Calculated properties

Q: What does a mean-field microkinetic model on optB88-vdW//rev-vdW-DF2 (worse than guessing on published processes) give for the thermal Co(EtCp)2/HCOOH process depositing Co on Co(0001) (doses: 10 Pa for 2 s then 100 Pa for 10 s, with 5 s purges) (remark: this model missed its lab check; the model has no sink for the precursor's carbon, so any that stays limits growth; saturation is unsure, as dense layers rebuild the surface; no growth of Co, with solid C favoured; that may be false, as this functional puts deposition too far uphill)?
A: The net Co growth per cycle (100 °C) is 0.00 atoms/nm² and the net Co growth per cycle (200 °C) is 0.00 atoms/nm².

Q: What does a mean-field microkinetic model on rev-vdW-DF2 (worse than guessing on published processes) give for thermal ALD of CoSi2 on Co/Si-terminated CoSi2(110) using sequential pulses of CpCo(CO)2, SiHCl3 and H2 (doses: 10 Pa for 2 s then 100 Pa for 10 s then 100 Pa for 10 s, with 5 s purges) (remark: this model missed its lab check; the precursor already loosens a ligand as it lands; the model has no sink for the precursor's carbon, so any that stays limits growth; no growth of CoSi2, with solid C favoured; that may be false, as this functional puts deposition too far uphill; a gap in growth may be false, as a full layer can jam in the model)?
A: The net Co growth per cycle (400 °C) is 0.10 atoms/nm² and the net Si growth per cycle (400 °C) is 0.033 atoms/nm².